Simulation summary

HSE gives an interstitial boron atom (B$_\text{i}$) in a-Hf–Si–O (16.7 at.% Hf, 16.7 at.% Si and 66.7 at.% O) (remark: this method missed its lab check; a learned potential made the glass; often inside a band) a SD of vertical charge transition level from E$_{VBM}$ across defect sites (q: +1 → +2) of 0.81 eV. HSE gives interstitial H in amorphous GeO2 (remark: this method missed its lab check; a learned potential made the glass; often inside a band) a SD of vertical charge transition level from E$_{VBM}$ across defect sites (q: 0 → -1) of 0.15 eV. HSE predicts that interstitial C in amorphous Al2O3 (remark: this method missed its lab check; a learned potential made the glass; often inside a band) has a SD of vertical charge transition level from E$_{VBM}$ across defect sites (q: 0 → -1) of 0.45 eV and a SD of vertical charge transition level from E$_{VBM}$ across defect sites (q: -1 → -2) of 0.49 eV. HSE predicts that a silver-on-indium substitution (Ag$_\text{In}$) in a-In–Ga–Zn–O (14.3 at.% In, 14.3 at.% Ga, 14.3 at.% Zn and 57.1 at.% O) (remark: this method missed its lab check; a learned potential made the glass; often inside a band) has a SD of vertical charge transition level from E$_{VBM}$ across defect sites (q: 0 → -1) of 0.28 eV and a SD of vertical charge transition level from E$_{VBM}$ across defect sites (q: -1 → -2) of 0.43 eV. HSE predicts that an interstitial fluorine atom (F$_\text{i}$) in a-Hf–O (33.3 at.% Hf and 66.7 at.% O) (remark: this method missed its lab check; a learned potential made the glass) has a SD of vertical charge transition level from E$_{VBM}$ across defect sites (q: 0 → -1) of 0.21 eV. HSE gives the oxygen self-interstitial (O$_\text{i}$) in a-Sr–Ti–O (20 at.% Sr, 20 at.% Ti and 60 at.% O) (remark: this method missed its lab check; a learned potential made the glass) a SD of vertical charge transition level from E$_{VBM}$ across defect sites (q: +1 → 0) of 0.36 eV, a SD of vertical charge transition level from E$_{VBM}$ across defect sites (q: -1 → -2) of 0.49 eV and a SD of vertical charge transition level from E$_{VBM}$ across defect sites (q: -2 → -1) of 0.20 eV. HSE gives an antimony-on-silicon substitution (Sb$_\text{Si}$) in amorphous silicon-nitrogen (42.9 at.% Si and 57.1 at.% N) (remark: this method missed its lab check in oxides; a learned potential made the glass) a SD of vertical charge transition level from E$_{VBM}$ across defect sites (q: +1 → 0) of 0.89 eV, a SD of vertical charge transition level from E$_{VBM}$ across defect sites (q: 0 → +1) of 0.38 eV, a SD of vertical charge transition level from E$_{VBM}$ across defect sites (q: 0 → -1) of 0.66 eV and a SD of vertical charge transition level from E$_{VBM}$ across defect sites (q: -1 → 0) of 0.14 eV. HSE gives a tungsten-on-tellurium substitution (W$_\text{Te}$) in a-Te–O (33.3 at.% Te and 66.7 at.% O) (remark: this method missed its lab check; a learned potential made the glass) a SD of vertical charge transition level from E$_{VBM}$ across defect sites (q: +1 → +2) of 0.11 eV.